{"compound": "tetragonal Zn3GaAl12", "space_group": "P4/mmm, tetragonal", "system": "neutral aluminum vacancy (V_Al) (site 3 of 5), supercell size: 32 atoms, reference: pure elements", "method": "GGA-PBEsol", "defect formation energy [eV]": 0.50}
{"compound": "monoclinic Ir2Ga", "space_group": "P2/m, monoclinic", "system": "neutral iridium vacancy (V_Ir) (next to 2 Ga and 10 Ir), cell size N_atoms = 24", "method": "HSE", "density of states within about 0.4 eV of the Fermi level [states/eV per atom]": 0.384}
{"compound": "monoclinic Sr2PdIn2 (001)", "space_group": "C2/m, monoclinic", "system": "d_slab = 11.0 Å", "method": "HSE", "theoretical band gap [eV]": 0.00}
{"compound": "rhombohedral Cd3InGaO6", "space_group": "R3m, rhombohedral", "system": "nitrogen substitutional on oxygen (N_O) (site 5 of 6), dopant: N, 16.7%", "method": "LDA", "net spin moment of the cell [μB]": 1, "largest spin moment on one atom [μB]": 0.880}